According to PBE, AsGa2P (space group R3m, No. 160) (R3m configuration, 12% heteroatomic pairs) has a ΔE relative to the R3m ordered structure (25% unlike pairs) of -0.090 meV atom⁻¹.